Simulation summary

In the lab, MnNi3 (Pm-3m) shows a Curie temperature of 470 °C (atomically ordered). L12 MnNi3 [Pm-3m] (transition: Curie) was studied in r²SCAN linear response, Monte Carlo, where its Curie temperature by linear response equals 1525 K. Within r²SCAN, Cs3NF6 [P-1] is found to have a formation energy of -1.8 eV/atom. Within r²SCAN, PbBeO3 [R-3c] is found to have a formation energy of -1.7 eV/atom. Fe7Pt [Im-3m] was studied in r²SCAN, where its largest atomic moment equals 2.95 μB, its magnetisation equals 2.33 T, its size of the spin polarisation at Fermi level equals 24 % and its lead of parallel spins over the best other order equals 202 meV per magnetic atom. C2H6O2Se [P-1] was studied in r²SCAN+D4, where its computed band gap equals 4.2 eV. La2YMnO6 [P2_1/c] was studied in r²SCAN, where its formation energy equals -3.4 eV/atom. NaLiGeF6 [P312] was studied in PBE0, where its formation energy equals -2.9 eV/atom. CoFe3O6 [Cm] was studied in HSE06, where its formation energy equals -1.6 eV/atom.